Simulation summary

crystal & system & functional & remark & result \\
\hline
polar orthorhombic (Pca21) HfO2 with Nd on 12.5% of the cation sites and compensating vacancies on 3.12% of the O sites & stress-free, one quasi-random Hf28Nd4O62 cell, lowest unconstrained path found for polarization reversal in 32 formula units & HSE06 on r2SCAN+rVV10 geometries & not checked against measurements; the polar phase is strongly distorted & ΔE$_{sw}$ (switching barrier) 72.2 meV per formula unit \\
Ba-doped polar orthorhombic ZrO$_{2}$ (Pca2₁) with Ba on 3.12% of cation sites and charge-compensating vacancies on 1.56% of O sites & (001) film, +3% biaxial strain, Zr$_{31}$BaO$_{63}$ SQS cell, homogeneous polarization switching via Pbcm with O crossing the cation planes & r2SCAN+rVV10 & not checked against measurements & ΔE$_{sw}$ (switching barrier) 142.7 meV per formula unit; energy of the switched state relative to the initial state, with the dopant sites unchanged 0.0 meV per formula unit; ferroelectric polarization P$_{s}$ along c, half of the total reversal 2P_s 70.9 μC/cm² \\
orthorhombic Pca2_1 HfO$_{2}$ with Gd and Sc on 3.12% and 3.12% of the cation sites and compensating V_O on 1.56% of the O sites & no applied stress, one quasirandom Hf$_{30}$GdScO$_{63}$ supercell, lowest-energy route found for polarity inversion of 32 f.u., path unconstrained & DFT (LDA) & not checked against measurements & ΔE$_{sw}$ (switching barrier) 46.4 meV per formula unit \\
Zn/V co-substituted wurtzite AlN with cation-site fractions of 33.3% Zn and 16.7% V & zero stress, single Al$_{24}$Zn$_{16}$V$_{8}$N$_{48}$ SQS, homogeneous polarization switching via the nonpolar h-BN-like phase & HSE06 on r2SCAN+rVV10 geometries & not checked against measurements & ΔE$_{sw}$ (switching barrier) 191.3 meV per formula unit \\
Mg/Si co-substituted wurtzite AlN with cation-site fractions of 25% Mg and 25% Si & no applied stress, one quasirandom Al$_{24}$Mg$_{12}$Si$_{12}$N$_{48}$ supercell, lowest-energy route found for polarity inversion of 48 f.u., path unconstrained & DFT (LDA) & not checked against measurements & ΔE$_{sw}$ (switching barrier) 94.8 meV per formula unit \\
Zn/Si co-substituted wurtzite Al$_{0.75}$Sc$_{0.25}$N with cation-site fractions of 8.33% Zn and 8.33% Si & no applied stress, one quasirandom Al$_{28}$Sc$_{12}$Si$_{4}$Zn$_{4}$N$_{48}$ supercell, lowest-energy route found for polarity inversion of 48 f.u., path unconstrained & HSE06 on r2SCAN+rVV10 geometries & not checked against measurements & ΔE$_{sw}$ (switching barrier) 67.1 meV per formula unit \\
Si-doped polar orthorhombic (Pca2_1) ZrO$_{2}$ with Si on 6.25% of the cation sites and uncompensated vacancies on 3.12% of the O sites & stress-free, single Zr$_{30}$Si$_{2}$O$_{62}$ special quasirandom structure, collective polarization reversal through the Pbcm intermediate with oxygen crossing the cation planes & DFT-r2SCAN & not checked against measurements & ΔE$_{sw}$ (switching barrier) 185.1 meV per formula unit; energy of the switched state relative to the initial state, with the dopant sites unchanged 36.1 meV per formula unit; ferroelectric polarization P$_{s}$ along c, half of the total reversal 2P_s 76.9 μC/cm² \\
polar orthorhombic (Pca21) ZrO2 with Si on 6.25% of the cation sites and uncompensated vacancies on 1.56% of the O sites & stress-free, one quasi-random Zr30Si2O63 cell, lowest unconstrained path found for polarization reversal in 32 formula units & DFT-PBEsol & not checked against measurements; the saddle is unconfirmed; a path that begins at a vacancy wasn't tried & ΔE$_{sw}$ (switching barrier) 83.8 meV per formula unit \\
polar o-HfO$_{2}$ with 37.5% of the cations replaced by Ce & stress-free, single Hf$_{20}$Ce$_{12}$O$_{64}$ special quasirandom structure, collective polarization reversal through the Pbcm intermediate with oxygen crossing the cation planes & DFT-r2SCAN & not checked against measurements; the polar phase is strongly distorted & ΔE$_{sw}$ (switching barrier) 159.6 meV per formula unit; energy of the switched state relative to the initial state, with the dopant sites unchanged -1.4 meV per formula unit; ferroelectric polarization P$_{s}$ along c, half of the total reversal 2P_s 83.6 μC/cm² \\
polar orthorhombic (Pca21) ZrO2 with Y on 6.25% of the cation sites and Ta on 6.25% of the cation sites & (001) film at +2% biaxial strain, one quasi-random Zr28Y2Ta2O64 cell, lowest unconstrained path found for polarization reversal in 32 formula units & DFT-r2SCAN & not checked against measurements; the path passes a structure below both polar states; its saddle is one of uniform reversal & ΔE$_{sw}$ (switching barrier) 3.6 meV per formula unit \\
wurtzite AlN with B on 16.7% of the cation sites & (0001) film at +1% biaxial strain, one quasi-random Al40B8N48 cell, uniform polarization reversal through the layered hexagonal structure & DFT-r2SCAN & not checked against measurements & ΔE$_{sw}$ (switching barrier) 324.2 meV per formula unit; energy of the switched state relative to the initial state, with the dopant sites unchanged 1.6 meV per formula unit \\
Sr/Ti co-substituted wurtzite GaN with cation-site fractions of 8.33% Sr and 8.33% Ti & zero stress, single Ga$_{40}$Sr$_{4}$Ti$_{4}$N$_{48}$ SQS, homogeneous polarization switching via the nonpolar h-BN-like phase & DFT-PBEsol & not checked against measurements & ΔE$_{sw}$ (switching barrier) 364.6 meV per formula unit; energy of the switched state relative to the initial state, with the dopant sites unchanged 12.3 meV per formula unit; ferroelectric polarization P$_{s}$ along c, half of the total reversal 2P_s 126.6 μC/cm² \\
Ca-doped polar orthorhombic Hf$_{0.5}$Zr$_{0.5}$O$_{2}$ (Pca2₁) with Ca on 3.12% of cation sites and charge-compensating vacancies on 1.56% of O sites & (111) film, -2% biaxial strain, one Zr$_{16}$Hf$_{15}$CaO$_{63}$ SQS, lowest-barrier unconstrained switching path found, 32 f.u. & HSE06 on r2SCAN+rVV10 geometries & not checked against measurements & ΔE$_{sw}$ (switching barrier) 30.2 meV per formula unit \\
wurtzite Al0.75Sc0.25N with Si on 12.5% of the cation sites and compensating vacancies on 4.17% of the cation sites & stress-free, one quasi-random Al28Sc12Si6N48 cell, uniform polarization reversal through the layered hexagonal structure & r2SCAN+rVV10 & not checked against measurements & ΔE$_{sw}$ (switching barrier) 180.9 meV per formula unit; energy of the switched state relative to the initial state, with the dopant sites unchanged 24.2 meV per formula unit; ferroelectric polarization P$_{s}$ along c, half of the total reversal 2P_s 114.8 μC/cm² \\
polar o-ZrO$_{2}$ with 25% of the cations replaced by Ce & no applied stress, one quasirandom Zr$_{24}$Ce$_{8}$O$_{64}$ supercell, lowest-energy route found for polarity inversion of 32 f.u., path unconstrained & HSE06 on r2SCAN+rVV10 geometries & not checked against measurements; the polar phase is strongly distorted; its saddle is one of uniform reversal & ΔE$_{sw}$ (switching barrier) 3.2 meV per formula unit \\
wurtzite AlN with Mg on 8.33% of the cation sites and Ti on 8.33% of the cation sites & stress-free, one quasi-random Al40Mg4Ti4N48 cell, uniform polarization reversal through the layered hexagonal structure & r2SCAN+rVV10 & not checked against measurements & ΔE$_{sw}$ (switching barrier) 143.7 meV per formula unit; energy of the switched state relative to the initial state, with the dopant sites unchanged 5.8 meV per formula unit; ferroelectric polarization P$_{s}$ along c, half of the total reversal 2P_s 129.0 μC/cm² \\
Ca-doped polar orthorhombic Hf$_{0.5}$Zr$_{0.5}$O$_{2}$ (Pca2₁) with Ca on 6.25% of cation sites and charge-compensating vacancies on 3.12% of O sites & no applied stress, one quasirandom Hf$_{15}$Zr$_{15}$Ca$_{2}$O$_{62}$ supercell, lowest-energy route found for polarity inversion of 32 f.u., path unconstrained & HSE06 on r2SCAN+rVV10 geometries & not checked against measurements & ΔE$_{sw}$ (switching barrier) 37.7 meV per formula unit \\
w-Al$_{0.75}$Sc$_{0.25}$N:Ga with Ga at 8.33% of cation sites & (0001) film, +2% biaxial strain, one Al$_{32}$Sc$_{12}$Ga$_{4}$N$_{48}$ SQS, lowest-barrier unconstrained switching path found, 48 f.u. & DFT-r2SCAN & not checked against measurements & ΔE$_{sw}$ (switching barrier) 59.7 meV per formula unit \\
Be-substituted wurtzite Al$_{0.75}$Sc$_{0.25}$N, 18.8% on cation sites, with 6.25% of N sites vacant to compensate & zero stress, single Al$_{27}$Sc$_{12}$Be$_{9}$N$_{45}$ SQS, homogeneous polarization switching via the nonpolar h-BN-like phase & DFT-r2SCAN & not checked against measurements & ΔE$_{sw}$ (switching barrier) 100.9 meV per formula unit; energy of the switched state relative to the initial state, with the dopant sites unchanged 7.4 meV per formula unit; ferroelectric polarization P$_{s}$ along c, half of the total reversal 2P_s 91.9 μC/cm² \\
polar orthorhombic (Pca21) Hf0.5Zr0.5O2 with Ti on 12.5% of the cation sites & stress-free, one quasi-random Hf14Zr14Ti4O64 cell, uniform polarization reversal with the polar and spacer layers swapping roles & HSE06 on r2SCAN+rVV10 geometries & not checked against measurements; may be too low, as this method's own top may lie elsewhere; another path to the same state is lower & ΔE$_{sw}$ (switching barrier) 10.2 meV per formula unit \\
polar o-HfO$_{2}$ with 6.25% of the cations replaced by Ti & ε = +2% (biaxial), (111) film, Hf$_{30}$Ti$_{2}$O$_{64}$ SQS supercell, uniform P reversal along the tetragonal-mediated path & DFT-PBEsol & not checked against measurements; the tetragonal structure is distorted & ΔE$_{sw}$ (switching barrier) 59.9 meV per formula unit; energy of the switched state relative to the initial state, with the dopant sites unchanged 5.7 meV per formula unit; ferroelectric polarization P$_{s}$ along c, half of the total reversal 2P_s 47.6 μC/cm² \\
polar o-Hf$_{0.5}$Zr$_{0.5}$O$_{2}$ with 6.25% of the cations replaced by Ge & (001) film, -3% biaxial strain, Hf$_{15}$Zr$_{15}$Ge$_{2}$O$_{64}$ SQS cell, homogeneous polarization switching via Pbcm with O crossing the cation planes & DFT-r2SCAN & not checked against measurements & ΔE$_{sw}$ (switching barrier) 129.4 meV per formula unit; energy of the switched state relative to the initial state, with the dopant sites unchanged 3.4 meV per formula unit; ferroelectric polarization P$_{s}$ along c, half of the total reversal 2P_s 73.2 μC/cm² \\
polar orthorhombic (Pca21) Hf0.5Zr0.5O2 with Ti on 6.25% of the cation sites & (111) film at -3% biaxial strain, one quasi-random Hf15Zr15Ti2O64 cell, lowest unconstrained path found for polarization reversal in 32 formula units & DFT-PBEsol & not checked against measurements; the path passes a structure below both polar states & ΔE$_{sw}$ (switching barrier) 15.3 meV per formula unit \\
polar o-ZrO$_{2}$ with 6.25% of the cations replaced by Ti & (001) film, 0% biaxial strain, one Zr$_{30}$Ti$_{2}$O$_{64}$ SQS, lowest-barrier unconstrained switching path found, 32 f.u. & HSE06 on r2SCAN+rVV10 geometries & not checked against measurements & ΔE$_{sw}$ (switching barrier) 23.0 meV per formula unit \\